Computed values

[DFT (PBEsol)] orthorhombic VWSi4(010) surface (space group No. 65), 3.9 Å film: density of states within about 0.2 eV of the Fermi energy = 1.162 states/eV per atom
[AM05] trigonal PbGe(11-20) surface (space group No. 156), 3.9 Å film: density of states within about 0.2 eV of the Fermi energy = 0.461 states/eV per atom
[DFT (PBEsol)] tetragonal TiRuGe (space group No. 129): density of states within about 0.2 eV of the Fermi energy = 0.447 states/eV per atom
[DFT-LDA] AuSe, thin film exposing the (010) face, about 8 Å thick: density of states within about 0.2 eV of the Fermi energy = 0.280 states/eV per atom
[WC] FePdNi (space group Imm2), (010) surface, 8.8 Å film: density of states within about 0.2 eV of the Fermi energy = 1.055 states/eV per atom, electron spin polarization in an energy window around EF = -66.64 %, largest single-site spin moment (m_max) = 3.027 μ_B
[r2SCAN meta-GGA] rhombohedral Ag2Cu2Al(11-20) surface (space group No. 160), 4.2 Å film (remark: doubtful): density of states within about 0.2 eV of the Fermi energy = 0.399 states/eV per atom
[r2SCAN meta-GGA] orthorhombic NbMo2(100) surface (space group No. 69), 7.9 Å film: density of states within about 0.2 eV of the Fermi energy = 0.941 states/eV per atom
[DFT (PBE)] hexagonal YRe2(10-10) surface (space group No. 194), 9.4 Å film: density of states within about 0.2 eV of the Fermi energy = 0.640 states/eV per atom
[DFT-LDA] monoclinic Cu2Zn (space group No. 12): density of states within about 0.2 eV of the Fermi energy = 0.273 states/eV per atom
[r2SCAN meta-GGA] PdNiSi2 (space group Pmmn), (010) surface, 6.6 Å film: density of states within about 0.2 eV of the Fermi energy = 0.291 states/eV per atom
[DFT (PBE)] monoclinic CoAl6(100) surface (space group No. 12), 8.6 Å film: density of states within about 0.2 eV of the Fermi energy = 0.471 states/eV per atom
[DFT (PBEsol)] orthorhombic Co2P(001) surface, 6.5 Å film: density of states within about 0.2 eV of the Fermi energy = 1.338 states/eV per atom